Computed values

Ga1 In1 Zr2 (Cmmm)
functional: r²SCAN
mass per unit volume: 7.471 g/cm3
mean nearest-neighbour distance: 3.053 Å
lattice parameter a: 6.162 Å
unit-cell parameter b: 8.520 Å
unit-cell edge length c: 3.107 Å
mean interatomic distance between gallium and its 12 nearest neighbouring atoms: 3.067 Å

Ta1 Ti1 (Pmmm), superlattice with 1/1 periodicity
functional: r²SCAN
mass per unit volume: 10.70 g/cm3
mean nearest-neighbour distance: 2.724 Å
lattice parameter a: 2.759 Å
unit-cell parameter b: 4.725 Å
unit-cell edge length c: 8.173 Å
mean interatomic distance between titanium and its 11 nearest neighbouring atoms: 2.942 Å

B1 C1 Ni2 Rh4 Sc2 (P4/mmm), superlattice with 1/1 periodicity
functional: r²SCAN
mass per unit volume: 8.230 g/cm3
mean nearest-neighbour distance: 2.137 Å
lattice parameter a: 4.092 Å
unit-cell edge length c: 7.732 Å
mean interatomic distance between boron and its 6 nearest neighbouring atoms: 2.026 Å
mean interatomic distance between carbon and its 6 nearest neighbouring atoms: 1.990 Å

Mo3 Si2 V3 (R32), superlattice with 1/1 periodicity
functional: r²SCAN
mass per unit volume: 7.576 g/cm3
mean nearest-neighbour distance: 2.449 Å
lattice parameter a: 6.754 Å
unit-cell edge length c: 8.270 Å
mean interatomic distance between molybdenum and its 14 nearest neighbouring atoms: 2.778 Å
mean interatomic distance between vanadium and its 14 nearest neighbouring atoms: 2.772 Å

B1 C1 Ni4 (P-6m2), superlattice with 1/1 periodicity
functional: r²SCAN
mass per unit volume: 7.816 g/cm3
mean nearest-neighbour distance: 1.958 Å
lattice parameter a: 2.639 Å
unit-cell edge length c: 9.074 Å
mean interatomic distance between boron and its 6 nearest neighbouring atoms: 1.993 Å
mean interatomic distance between carbon and its 6 nearest neighbouring atoms: 1.923 Å

C1 P1 Sn2 Ti4 (P-3m1), superlattice with 1/1 periodicity
functional: r²SCAN
mass per unit volume: 5.981 g/cm3
mean nearest-neighbour distance: 2.438 Å
lattice parameter a: 3.281 Å
unit-cell edge length c: 14.05 Å
mean interatomic distance between phosphorus and its 6 nearest neighbouring atoms: 2.375 Å
mean interatomic distance between carbon and its 6 nearest neighbouring atoms: 2.180 Å

NbMoRu2Co2 (P-3m1), 2 + 2 superlattice
functional: r²SCAN
mass per unit volume: 10.57 g/cm3
mean nearest-neighbour distance: 2.482 Å
lattice parameter a: 4.185 Å
unit-cell edge length c: 10.54 Å
mean interatomic distance between molybdenum and its 11 nearest neighbouring atoms: 2.624 Å
mean interatomic distance between niobium and its 11 nearest neighbouring atoms: 2.655 Å

Pt1 Se4 W1 (R-3m), superlattice with 1/1 periodicity
functional: r2SCAN+rVV10
mass per unit volume: 8.695 g/cm3
mean nearest-neighbour distance: 2.529 Å
lattice parameter a: 3.540 Å
unit-cell edge length c: 36.68 Å
mean interatomic distance between platinum and its 6 nearest neighbouring atoms: 2.485 Å
mean interatomic distance between tungsten and its 6 nearest neighbouring atoms: 2.574 Å